Computed values

- MnCrF5 [C2/c]: r2SCAN+U μ_0M_s 1.03 T
- Ba2SiO2S2 [P21/m]: r2SCAN meta-GGA hole eff. mass (b direction) 0.55 m₀, effective mass of holes at 9° to the c-axis 6.2 m₀, valence-band hole effective mass at an angle of 9° to the reciprocal axis a* 11 m₀
- YSc2AlS6 [R3]: r2SCAN shifted to the HSE06 gap refractive index perpendicular to the c axis at 589 nm 2.73, refractive index for 589 nm light polarised parallel to the c-axis 2.72
- La2FePt3Ge4 [P-4m2]: r2SCAN meta-GGA electric field gradient (EFG) Vzz at lanthanum nuclei 3.51 ×10²¹ V/m², lanthanum electric field gradient (EFG) asymmetry parameter 0.27, magnitude of the La quadrupole coupling constant 17.5 MHz, highest La NQR frequency 3.71 MHz, electric field gradient (EFG) Vzz at iron nuclei -4.36 ×10²¹ V/m², iron electric field gradient (EFG) asymmetry parameter 0.00
- CaFeF5 [C2/c]: HSE06 hybrid DFT theoretical smallest valence-to-conduction band separation at the same k-point 4.98 eV
- BaPt2SnSb [P21/m]: r2SCAN meta-GGA spectral width of the hyperbolic regime 0.00 eV, mean interband ε″ (800–2500 nm) 33
- La3Ag2Ga4 [C2/m]: r2SCAN meta-GGA shear modulus μ 36.3 GPa, Young modulus 91.8 GPa, Poisson's ratio 0.27, D_calc 7.07 g cm⁻³, B 62.2 GPa, Ranganathan–Ostoja-Starzewski anisotropy index 0.57
- Rh6PtZn [C2/m]: r2SCAN meta-GGA absorptive part of the interband relative permittivity at 0.5 eV 216, absorptive part of the interband relative permittivity at 0.75 eV 161, absorptive part of the interband relative permittivity at 1 eV 120, absorptive part of the interband relative permittivity at 1.25 eV 83, absorptive part of the interband relative permittivity at 1.5 eV 58, absorptive part of the interband relative permittivity at 2 eV 30
- Sc2Ru3Al [P63/mmc]: r2SCAN meta-GGA real part of the dielectric constant at a wavelength of 633 nm -1.9, imaginary part of the relative permittivity at 633 nm 25
- UNi4Al [F-43m]: r2SCAN meta-GGA absorptive part of the interband relative permittivity at 0.5 eV 66, absorptive part of the interband relative permittivity at 0.75 eV 40, absorptive part of the interband relative permittivity at 1 eV 41, absorptive part of the interband relative permittivity at 1.25 eV 45, absorptive part of the interband relative permittivity at 1.5 eV 26, absorptive part of the interband relative permittivity at 2 eV 22
- LiSrSeCl [R-3m]: HSE06 hybrid DFT theoretical smallest valence-to-conduction band separation at the same k-point 4.54 eV, theoretical Eg (with SOC) 4.28 eV, theoretical lowest direct bandgap including spin-orbit interaction 4.41 eV
- Ti3MnRh2Al3 [P-62m]: r2SCAN meta-GGA real part of the dielectric constant at a wavelength of 633 nm 17, imaginary part of the relative permittivity at 633 nm 31
- NiRh2 [P4/nmm]: r2SCAN meta-GGA real part of the dielectric constant at a wavelength of 633 nm -30, imaginary part of the relative permittivity at 633 nm 29
- K2YSbTe4 [P2/m]: r2SCAN+rVV10 shifted to the HSE06 gap long-wavelength index of refraction 3.00, high-frequency dielectric constant 9.00, n at 589 nm 3.97, zero-frequency electronic birefringence Δn(0) 0.392, birefringence Δn at 589 nm 1.173, threshold energy for direct absorption of 1 per micrometer 1.95 eV
- K2IF7 [C2/c]: r2SCAN meta-GGA DOS effective mass md* of the conduction band 6.1 m₀, Nc at 300 K 3.8e+20 cm^-3, CB1–CB2 separation 0.13 eV, hole effective mass mp* 13 m₀, density of states effective mass of holes 17 m₀, valence band effective density of states Nv at 300 K 1.7e+21 cm^-3
- YAu3Zn9 [C2/m]: r2SCAN meta-GGA bulk resistivity times mean free path along the axis where the product is largest 16.5 ×10⁻¹⁶ Ω m²